PBEsol on rescaled r²SCAN geometries run on CoSi (P213), Cl trapped at a vacancy of Co (remark: not checked against measurements; the small cell strains the interstitial, raising its energy) finished: base-10 logarithm of the number of vacancies per host atom needed to bind half of the chlorine atoms at 100 °C = -52.1, base-10 logarithm of the number of vacancies per host atom needed to bind half of the chlorine atoms at 400 °C = -29.3, base-10 logarithm of the number of vacancies per host atom needed to bind half of the chlorine atoms at 800 °C = -18.7
RPBE on rescaled r²SCAN geometries run on TaSi2 (tantalum silicide) (#180), Cl bound to the Si vacancy (remark: not checked against measurements) finished: base-10 logarithm of the number of vacancies per host atom needed to bind half of the chlorine atoms at 100 °C = -72.2, base-10 logarithm of the number of vacancies per host atom needed to bind half of the chlorine atoms at 400 °C = -40.0, base-10 logarithm of the number of vacancies per host atom needed to bind half of the chlorine atoms at 800 °C = -25.1
r²SCAN+rVV10 on rescaled r²SCAN geometries run on HfN (hafnium nitride) (#225), Cl bound to the N vacancy (remark: not checked against measurements; the small cell strains the interstitial, raising its energy) finished: base-10 logarithm of the number of vacancies per host atom needed to bind half of the chlorine atoms at 100 °C = -72.1, base-10 logarithm of the number of vacancies per host atom needed to bind half of the chlorine atoms at 400 °C = -39.7, base-10 logarithm of the number of vacancies per host atom needed to bind half of the chlorine atoms at 800 °C = -24.7
PBEsol on rescaled r²SCAN geometries run on V2AlC (vanadium aluminum carbide) (#194), Cl bound to the Al vacancy (remark: not checked against measurements) finished: base-10 logarithm of the number of vacancies per host atom needed to bind half of the chlorine atoms at 100 °C = -54.7, base-10 logarithm of the number of vacancies per host atom needed to bind half of the chlorine atoms at 400 °C = -30.8, base-10 logarithm of the number of vacancies per host atom needed to bind half of the chlorine atoms at 800 °C = -19.7
PBEsol on rescaled r²SCAN geometries run on Ti2AlC (titanium aluminum carbide) (#194), Cl bound to the Ti vacancy (remark: not checked against measurements; the lone vacancy reconstructs, with one Al atom moved from its own site to a site of Ti) finished: base-10 logarithm of the number of vacancies per host atom needed to bind half of the chlorine atoms at 100 °C = -49.4, base-10 logarithm of the number of vacancies per host atom needed to bind half of the chlorine atoms at 400 °C = -27.8, base-10 logarithm of the number of vacancies per host atom needed to bind half of the chlorine atoms at 800 °C = -17.8